Simulation summary

substitutional nitrogen impurity (N_O) in amorphous InGaZnO4, O site with Zn–O = 1.96 Å and In–O = 2.03, 2.08 Å before defect formation by DD-PBE0 (remark: a learned potential made the glass; not checked against measurements, and a related check on crystals missed; a single hole may be bound too weakly; one site in one model) -> E_CBM - E(+/0) 1.89 eV, E_CBM - E(0/-) 0.53 eV, E(+/0) - E_VBM 1.44 eV, E(0/-) - E_VBM 2.80 eV
amorphous oxide of In and Ga in the atomic ratio 1:2, Ga atom (bonded to 4 O; 3.65 Å from the defect) at an O vacancy (charge +2; the missing O was bonded to 1 In and 2 Ga; nearest metals Ga at 1.7 Å, Ga at 1.9 Å, In at 2.2 Å, In at 3.2 Å and Ga at 3.5 Å) by DFT (r2SCAN) (remark: not checked against measurements; a learned potential made the glass; without the cell's charged background, about 0.2 eV higher per unit of positive charge; with the core hole its sign may differ) -> Ga 1s BE shift (initial state only) vs. mean Ga BE of the defect-free film 0.29 eV, initial-state Ga 1s core-level binding energy shift relative to the same atom in the defect-free structure 0.03 eV
CH3CO* + O* → CH2CO* + OH* on Ir(111) by RPBE//rev-vdW-DF2 (remark: the barrier may be too low, as DFT didn't follow the whole path) -> activation energy E_a (reference: reactants adsorbed separately) 1.39 eV
SiO2 on (001)-oriented Si, O atom (bonded to 2 Si at 1.62 to 1.66 Å with an angle of 156°; 2.5 Å from the defect's centre; 0.3 Å into the amorphous SiO2 from the interface) at an O vacancy (charge 0; 0.5 Å into the amorphous SiO2 from the interface) in a stack by HSE06 ΔSCF (remark: atoms' shifts narrowly missed their lab check; one small model of the interface) -> O 1s binding energy shift relative to the average inside the defect-free amorphous SiO2 -1.26 eV
Hf0.75Zr0.25O2, polar orthorhombic Pca21 structure, O sublattice 3.12% vacant with no charge compensation, unstressed, disorder represented by a single Hf24Zr8O62 quasirandom cell by hybrid DFT (HSE06) (remark: not checked against measurements) -> calculated energy gap (counting any defect levels) 2.21 eV
F/diamond(100), coverage 2.0 F nm⁻², adsorbed on the clean 2×1 reconstruction with symmetric dimers, periodic surface cell, 1.01 nm² in area by r2SCAN+rVV10 (remark: from a provisional projection; r2SCAN+rVV10's magnetism here may be an artefact) -> ⟨ICOHP⟩ of intact C–C back bonds, before modification, surface C sites taking up 1 added F -12.84 eV, mean ICOHP per intact C–C back bond in the modified surface, surface C carrying 1 added F -10.38 eV
amorphous SiO2 with 4.1 Si-CH3 per nm², Cl atom (bonded to Si of the surface) of reacted SiCl4 (split into Cl3Si (on O) and Cl (on Si)), coverage 0.69 per nm² by PBEsol ΔSCF on r2SCAN+rVV10 geometries (remark: not checked against measurements; one small patch, and a learned potential made the glass; other products may be lower) -> ΔE_B(Cl 2p3/2) relative to Si-bonded Cl in SiCl4 gas -1.53 eV
a-In–Ga–Zn–O with cation ratio In:Ga:Zn = 4:1:1, O atom (bonded to 3 In and 1 Zn; 3.73 Å from the defect) at interstitial H (charge +1; as a hydroxyl; nearest metals Ga at 2.5 Å, In at 2.5 Å, In at 2.5 Å, Zn at 2.7 Å and In at 3.3 Å) by HSE06 on r2SCAN geometries (remark: such values missed their lab check; a learned potential made the glass) -> C_Q(¹⁷O) 3.16 MHz
gas-phase dissociation Cu(NMe2)2⁻ → Cu(NMe2)⁻ + NMe2 by ωB97M-V//ωB97X-D3(BJ) (remark: not checked against measurements; the double hybrid and the other functionals disagree) -> E_diss at 0 K 3.29 eV
Cl solute at the bcc Mo Σ7 (321)[-111] STGB, at interstitial sites, 1.08 atoms nm⁻² of solute by PBEsol + Landauer transport (remark: the same calculation in r2SCAN missed its lab check on pure metals' clean boundaries; may not be converged) -> solute contribution to the specific grain boundary resistance 0.050 fΩ m², RA 0.789 fΩ m², R̄ 49.3 %, area-normalized Landauer conductance 0.6250 ×10¹⁵ S/m²
amorphous TiO2 surface bearing 4.1 OH groups per nm², reaction O-H* + Ru(tmm)(CO)3 → O-Ru(CO)3(tmm·H)* (Ru(tmm)(CO)3 = tricarbonyl(trimethylenemethane)ruthenium), supercell area 1.46 nm², p_gas = 10 Pa by transition-state theory on rev-vdW-DF2//r2SCAN+rVV10 (remark: this method missed its lab check on sticking probabilities; one patch of a glass that a learned potential made) -> Arrhenius activation energy E_a with the adsorbed state as initial state, T = 250 °C 0.99 eV, log10(k/s⁻¹) from the adsorbed state at 250 °C 2.9, log k_b (base 10, backward reaction, s⁻¹) at 250 °C 0.4, log10 of the forward rate per site in s⁻¹ at 250 °C, ignoring the reverse reaction -4.8
surface reaction CNH_ads → CN_ads + H_ads on HfN(100), Hf/N termination by harmonic transition-state theory on rev-vdW-DF2 (remark: this method missed its lab check on barriers; the program warned about an electronic state) -> log10 of the forward rate constant in s⁻¹ at 200 °C 5.8, log10 of the forward rate constant in s⁻¹ at 300 °C 7.2, log10 of the forward rate constant in s⁻¹ at 400 °C 8.1, log10 of the site-normalized backward rate constant in s⁻¹ at unit coverages, 300 °C -2.0